Calculated properties

formula; symmetry; method; main Raman peak position [cm⁻¹]; area percentage of the strongest Raman peak; differential Raman cross section per unit volume of the strongest line [×10⁻⁹ per cm per sr]; total Raman scattering efficiency S [×10⁻⁹ per cm per sr]; isotropic average of the electronic dielectric tensor; expt.
Bi6WO12; #148; r²SCAN+rVV10 and r²SCAN; 146; 21; 1200; 6000; 6.19; -
kermesite (antimony oxysulfide); #2; r²SCAN+rVV10 and r²SCAN; 319; 20; 4100; 20000; 7.81; -
Dy3GaO6; #36; DFT-r2SCAN; 649; 16; 43; 270; 3.88; -
calcite-type gallium orthoborate; -; DFT-r2SCAN; 1251; 31; 7.4; 24; 3.46; -
Be2Sn2As3P; C2; DFT-r2SCAN; 200; 33; 12000; 37000; 11.05; -
CsVO2(SeO3); #4; DFT-r2SCAN; 824; 11; 130; 1200; 3.11; -
Ba2LaSbO6; #12; DFT-r2SCAN; 56; 39; 200; 520; 4.01; -
Tl3AsS3; #160; r²SCAN+rVV10 and r²SCAN; 355; 28; 3600; 13000; 8.96; -
Ba2GeS5; Cm; r²SCAN+rVV10 and r²SCAN; 379; 25; 1200; 4800; 4.97; -
V2O5; Pnma; r²SCAN+rVV10 and r²SCAN; 144; 26; 1700; 6600; 4.86; V2O5 (Pmmn): electronic permittivity 4
Cd4TeSeS2; #121; r²SCAN+rVV10 and r²SCAN; 141; 35; 260; 740; 6.34; -
ZnGaON; Pmc21; DFT-r2SCAN; 272; 61; 470; 780; 5.06; -